Calculated properties

## AgPd5Ni3 (space group I4mm)
DFT (PBEsol) results
remark: the magnetic order is undecided
net moment: 0.41 μB/atom

## IrScBiO6 (space group P42nm)
r2SCAN+rVV10 results
net moment: 0.00 μB/atom